First-principles data

At the PBE+U level, CrO(OH) (chromium oxide hydroxide) [P2$_1$3, no. 198] shows a theoretical density of 4.57 g/cm³. Measurements on CrO(OH) (bracewellite, Pnma) find a density of 4.47 g/cm³ (single crystal). At the r2SCAN meta-GGA level, Al$_4$Pt$_2$Ni$_3$Rb [R-3m, no. 166] shows a theoretical density of 7.38 g/cm³, an energy relative to competing phases of 144 meV per atom, an atomisation energy per atom of 4.63 eV/atom and a DOS at the Fermi level of 0.43 per eV per atom. At the r2SCAN meta-GGA level, AgF3 [P6322] (no spin) shows a theoretical density of 5.01 g/cm³ and a DOS at the Fermi level of 0.163 per eV per atom. At the r2SCAN meta-GGA level, Os$_3$RuHf$_4$ [I4/mmm, no. 139] shows a theoretical density of 16.90 g/cm³, an energy relative to competing phases of 1 meV per atom, an atomisation energy per atom of 7.81 eV/atom and a DOS at the Fermi level of 0.13 per eV per atom.